Crystal; Method; Remark; Result
In0.25Ga0.75As0.25Sb0.75/InAs on GaSb(110); HSE06 + spin-orbit coupling; -; "conduction band lineup (InAs measured from In0.25Ga0.75As0.25Sb0.75) -0.578 eV; valence band lineup (In0.25Ga0.75As0.25Sb0.75 measured from InAs) 0.498 eV; calculated E_g(In0.25Ga0.75As0.25Sb0.75) 0.334 eV; calculated E_g(InAs) 0.253 eV"
L12 NbRh3 (100)/bcc Cs (100) stack; r2SCAN+rVV10; -; "ideal work of separation 1.33 J m-2; shortest interfacial contact distance 3.05 Å; work function of NbRh3 minus that of Cs 2.66 eV"
Immm Nb3B4(001) on P-4m2 AlGaAs2(112) [zincblende (110)]; r2SCAN+rVV10 with HSE06 band edges; this method failed a lab check: a barrier's change between two metals on one substrate; "Schottky barrier Φ_n 1.04 eV; Schottky barrier Φ_p 0.71 eV"
P-62m Pd2Si(11-21) on R-3c Ga2O3(01-12); r2SCAN+rVV10; this method failed a lab check: work of separation; ideal work of separation 1.71 J m-2
cubic LaMg (100)/orthorhombic MgSiN2 (100) stack; r2SCAN+rVV10; -; "shortest interfacial contact distance 2.29 Å; potential step due to the interface dipole -0.95 eV"
Fd-3m PrMg2(111) on I41/a BaAu2O4(100); r2SCAN+rVV10; -; shortest interfacial contact distance 1.93 Å
triclinic In4Sn3O12 (001)/tetragonal Th2N2Te (101) junction; r2SCAN+rVV10 with HSE06 band edges; -; "valence band lineup (In4Sn3O12 measured from Th2N2Te) -2.96 eV; conduction band lineup (In4Sn3O12 measured from Th2N2Te) -2.22 eV"
rhombohedral NaScO2 (0001)/cubic Cu3VS4 (110) stack; r2SCAN+rVV10; -; "ideal work of separation 1.28 J m-2; shortest interfacial contact distance 1.93 Å; potential step due to the interface dipole -5.75 eV"
Tb on InAs(110); DFT-r2SCAN; -; γ_int -3.41 J m-2
MgTiO3 (0001) (ilmenite type) covered by Ta (110); r2SCAN+rVV10; this method failed a lab check: a work of adhesion's change between two substrates; "ideal work of separation 1.93 J m-2; W_ad (capped at 2γ_metal) 1.93 J m-2; θ_c 109 degrees"
Fd-3m Ge(111) on Pnma Sr2Si(100); r2SCAN+rVV10 with HSE06 band edges; -; "valence band lineup (Ge measured from Sr2Si) 0.61 eV; conduction band lineup (Ge measured from Sr2Si) 0.48 eV"
Pnma CaZrO3(001) on Fm-3m RbCl(110); r2SCAN+rVV10; -; "ideal work of separation 0.48 J m-2; shortest interfacial contact distance 2.81 Å; potential step due to the interface dipole 1.20 eV"
chalcopyrite AgGaTe2 (110)/chalcopyrite AgAlTe2 (110) stack; r2SCAN+rVV10; -; "work of separation W_sep 0.84 J m-2; shortest interfacial contact distance 2.62 Å; interface dipole barrier -0.03 eV"
P21 HfZrO4(001) [ferroelectric hafnia (100)] on P-3m1 MgI2(0001); r2SCAN+rVV10; -; "ideal work of separation 0.26 J m-2; shortest interfacial contact distance 3.37 Å; potential step due to the interface dipole 0.16 eV"
AlAs–Al0.875In0.125As heterointerface (substrate: GaAs(001)); HSE06 + spin-orbit coupling; -; "conduction band lineup (Al0.875In0.125As measured from AlAs) 0.037 eV; valence band lineup (AlAs measured from Al0.875In0.125As) -0.139 eV; calculated E_g(AlAs) 1.971 eV; calculated E_g(Al0.875In0.125As) 1.869 eV"
1L-GaSe contacted by PdTe2; r2SCAN+rVV10 with HSE06 band edges; this method failed a lab check: a barrier's change between two contacts, against spectra; "Schottky barrier Φ_n 1.294 eV; Schottky barrier Φ_p 1.694 eV"
film of a-Tb0.6Sc0.4O1.5 on 4H-SiC; r2SCAN with hybrid band edges; "a learned potential made the glass; this method failed a lab check: barrier for electrons; 4f levels left out"; electron tunneling barrier 0.234 eV
crystalline Hf3TaC4/a-ZrO2; DFT-r2SCAN; a learned potential made the glass; "workfunction of the detached gate metal 3.336 eV; unrelaxed W_sep 2.164 J m-2"
Pm-3m YMg(100) on P-6m2 WN(10-10); r2SCAN+rVV10; -; "ideal work of separation 3.08 J m-2; shortest interfacial contact distance 2.15 Å; work function of YMg minus that of WN -2.07 eV"
MAX-phase Ti2GaN (0001)/hexagonal CaIn2P2 (0001) stack; r2SCAN+rVV10; this method failed a lab check: work of separation; ideal work of separation 2.73 J m-2
hexagonal InGaO3 (11-20)/cubic SrTiO3 (110) stack; r2SCAN+rVV10; -; "ideal work of separation 1.50 J m-2; shortest interfacial contact distance 1.90 Å; potential step due to the interface dipole -0.64 eV"
SiC (110) [F-43m]/orthorhombic BaCu2Se2 (001) stack; r2SCAN+rVV10; -; "ideal work of separation 1.85 J m-2; shortest interfacial contact distance 1.96 Å; potential step due to the interface dipole 0.17 eV"
amorphous SiO2/largely crystalline HfO2 with an oxide layer of 50% B and 50% Mg; DFT-r2SCAN; a learned potential made the glass; "change in threshold voltage -0.230 V; change in thickness on adding the layer 1.833 Å; energy relative to the crystalline oxide, normalised per cation 0.090 eV"
film of a-La0.7Nb0.3O1.8 on GaN; r2SCAN with hybrid band edges; a learned potential made the glass; hole tunneling barrier 0.629 eV
La/3C-SiC (110) contact; r2SCAN with HSE06 band edges; this method failed its lab check; "Schottky barrier Φ_n 0.59 eV; Schottky barrier Φ_p 1.64 eV"
amorphous GeO2 on 3C-SiC; DFT-r2SCAN; "a learned potential made the glass; this method failed its lab check"; "density of the insulating layer 3.559 g/cm3; ion-clamped dielectric constant of the insulator 2.553"
rock-salt LaBi (100)/cubic CdTe (100) stack; r2SCAN+rVV10; -; "shortest interfacial contact distance 3.19 Å; potential step due to the interface dipole -0.72 eV"
crystalline MoYN2/a-HfO2, interfacial oxygen 7 nm⁻²; DFT-r2SCAN; a learned potential made the glass; workfunction of the detached gate metal 4.037 eV
NaSb0.25Ta0.75O3–PbTiO3 heterointerface (substrate: NaSb0.25Ta0.75O3(001)); a dielectric-dependent hybrid + spin-orbit coupling; this method failed a lab check: barrier for electrons; conduction band lineup (PbTiO3 measured from NaSb0.25Ta0.75O3) -0.761 eV
tetragonal Ta2Ni (110) contact on hexagonal LaSeF (0001); r2SCAN+rVV10 with HSE06 band edges; this method failed a lab check: a barrier's change between two metals on one substrate; "Schottky barrier Φ_n 0.10 eV; Schottky barrier Φ_p 2.35 eV"
Os/Ga2AsP (110) contact; DFT-r2SCAN; -; γ_int 1.75 J m-2
Hf4CuSi4/Si (001) contact; r2SCAN with HSE06 band edges; this method failed its lab check; "Schottky barrier Φ_n 0.43 eV; Schottky barrier Φ_p 0.69 eV"